Simulation summary

Pt₁₄BiSi₂₀ [P1], widely separated impurity pair | DFT (PBEsol) (remark: doubtful: the cells may differ in a second way, such as a distortion that only some of them made, so their differences needn't come from the stated change) | pair interaction energy (negative = attractive): -0.043 eV